[AM05] Cd4AsP7 (P2): volume = 22.0 Å³/atom